First-principles data

According to r2SCAN, Ta3B (Pmmm) has a net spin moment of 0.00 Bohr magnetons per atom.
At the r²SCAN+U level, Li2NiFe2O5 (C2/c) shows a net spin moment of 0.00 Bohr magnetons per atom.
According to r²SCAN+U, NiMgLa2O5 (P2_1/m) has a net spin moment of 0.00 Bohr magnetons per atom.
According to r2SCAN, lithiated spinel VLiO2 (remark: the magnetic order is undecided) has a net spin moment of 0.00 Bohr magnetons per atom.
According to r2SCAN, Mo2(BO3)F3 (R32) has a net spin moment of 0.00 Bohr magnetons per atom.
According to r2SCAN, AlMn3La2Sr2Si4B12 (C2) has a net spin moment of 0.00 Bohr magnetons per atom.
At the r2SCAN level, WTa3 (Pm-3n) shows a net spin moment of 0.00 Bohr magnetons per atom.
According to r²SCAN+U, NiCu3O6 (C2/m) has a net spin moment of 0.30 Bohr magnetons per atom.
According to r2SCAN, MnNb3 (Cmmm) (remark: the magnetic order is undecided) has a net spin moment of 0.05 Bohr magnetons per atom.
According to r²SCAN+rVV10, CoMo2As3 (P-6m2) (remark: the magnetic order is undecided) has a net spin moment of 0.00 Bohr magnetons per atom.
According to r2SCAN, Al2Ti2C3O (P-3m1) has a net spin moment of 0.00 Bohr magnetons per atom.
At the r2SCAN level, GeTa2O6 (C2/c) shows a net spin moment of 0.00 Bohr magnetons per atom.
According to r2SCAN, SnAlIn (P4/nmm) has a net spin moment of 0.00 Bohr magnetons per atom.
According to r²SCAN+rVV10, breithauptite (nickel monoantimonide) has a net spin moment of 0.00 Bohr magnetons per atom.
At the r2SCAN level, Pt2Co4Ba (P4_2/mnm) shows a net spin moment of 1.21 Bohr magnetons per atom.
At the r2SCAN level, HfRhAg3O5 (Cmcm) (remark: the magnetic order is undecided) shows a net spin moment of 0.00 Bohr magnetons per atom.
At the r2SCAN level, HfNi2N (P4/nmm) (remark: the magnetic order is undecided) shows a net spin moment of 0.21 Bohr magnetons per atom.
At the r2SCAN level, ScLa2N3 (P2_1/m) shows a net spin moment of 0.00 Bohr magnetons per atom.
At the optB86b-vdW level, SrBi2O4 (C2) shows a net spin moment of 0.00 Bohr magnetons per atom.
At the r2SCAN level, BaTi5GaN2 (P4/mmm) (remark: the magnetic order is undecided) shows a net spin moment of 0.22 Bohr magnetons per atom.
At the r2SCAN level, Cr3ZnB (Cmcm) (remark: the magnetic order is undecided) shows a net spin moment of 0.00 Bohr magnetons per atom.
According to r2SCAN, AlB2-type yttrium diboride has a net spin moment of 0.00 Bohr magnetons per atom.
At the r2SCAN level, Rh2Sn6Ge (C2/m) shows a net spin moment of 0.00 Bohr magnetons per atom.
According to r2SCAN, Mn20V3C6 (I4/mmm) (remark: the magnetic order is undecided) has a net spin moment of 0.70 Bohr magnetons per atom.
According to r²SCAN+rVV10, Fe12MgLi11Se12S12 (P1) has a net spin moment of 0.02 Bohr magnetons per atom.
At the r2SCAN level, Mg3B2N4 (Immm) shows a net spin moment of 0.00 Bohr magnetons per atom.
At the r²SCAN+rVV10 level, LuLaTe3 (Pnma) shows a net spin moment of 0.00 Bohr magnetons per atom.
At the HSE06 level, CuBa2O3 (Immm) shows a net spin moment of 0.00 Bohr magnetons per atom.
According to r²SCAN+U, GaCoGeO5 (P2_1/c) has a net spin moment of 0.00 Bohr magnetons per atom.
At the r2SCAN level, Co6Ta6Si (R-3m) shows a net spin moment of 0.00 Bohr magnetons per atom.
According to r2SCAN, SrNi5 (Pnma) has a net spin moment of 0.47 Bohr magnetons per atom.
At the r2SCAN level, In2ScN3 (Pc) shows a net spin moment of 0.00 Bohr magnetons per atom.